At the r²SCAN with the RPA's correction level, the neutral O vacancy (V_O) in trigonal TaTiLaO6 (#149) shows an O vacancy formation energy with RPA correction of 6.10 eV.

According to r²SCAN with the RPA's correction, the neutral O vacancy (V_O) in monoclinic W2BiO6 (#15) has an O vacancy formation energy with RPA correction of 4.17 eV.

According to r²SCAN with the RPA's correction, the neutral O vacancy (V_O) in monoclinic ZrHfCa2O6 (#14) has an O vacancy formation energy with RPA correction of 7.29 eV.

At the r²SCAN with the RPA's correction level, the neutral O vacancy (V_O) in orthorhombic Pb2CaSrO6 (#31) shows an O vacancy formation energy with RPA correction of 2.57 eV.

At the r²SCAN with the RPA's correction level, the neutral O vacancy (V_O) in monoclinic CaTeO4 (calcium tellurate) (#13) shows an O vacancy formation energy with RPA correction of 2.00 eV.